Computed values

Calculations on monoclinic V2GaInO6 (#12) with r2SCAN+U yield a decomposition energy (negative if stable) of 6 meV per atom.
With DFT-r2SCAN, we obtain for trigonal Co9MnHf6Si2 (#164) (remark: with spin-orbit coupling) a decomposition energy (negative if stable) of 71 meV per atom.
With DFT-r2SCAN, we obtain for Cr2CAs (R-3m) a decomposition energy (negative if stable) of 112 meV per atom and a total DOS at the Fermi energy of 0.29 per eV per atom.
Calculations on monoclinic AlAg3P2 (#6) with r2SCAN+rVV10 yield a decomposition energy (negative if stable) of 69 meV per atom.
With DFT-r2SCAN, we obtain for monoclinic InMoB2O6 (#15) a decomposition energy (negative if stable) of 31 meV per atom.
Calculations on monoclinic MgCrC2O6 (#14) with r2SCAN+U+rVV10 yield a decomposition energy (negative if stable) of 74 meV per atom.
Calculations on PbHg2F6 (Cmce) with DFT-r2SCAN yield a decomposition energy (negative if stable) of 35 meV per atom.
With r2SCAN+rVV10, we obtain for V2O5 (F-43m) a decomposition energy (negative if stable) of 288 meV per atom.
Calculations on Tm2GeTe4 (P2/c) with r2SCAN+rVV10 yield a decomposition energy (negative if stable) of 74 meV per atom.
Calculations on monoclinic Al2GaBN4 (#4) with DFT-r2SCAN yield a decomposition energy (negative if stable) of 52 meV per atom and a cohesive energy of 5.69 eV per atom.
Calculations on monoclinic Mn3Ba3O7 (#9) with DFT-r2SCAN yield a decomposition energy (negative if stable) of 39 meV per atom.
With DFT-r2SCAN, we obtain for AuAl5Si4 (Cmcm) a decomposition energy (negative if stable) of 129 meV per atom.